{"formula": "GeSc2Se2Te2(100)", "sg": "No. 44", "case": "thickness t = 5.6 Å", "xc": "PET-OMAD-S+D3(BJ) (machine-learned potential)", "surface energy γ [J m⁻²]": 0.50}
{"formula": "SnPtS2Se2", "sg": "C2/m", "case": "sheet, 2 layers", "xc": "HSE06@PBE", "calculated min. direct gap [eV]": 1.480}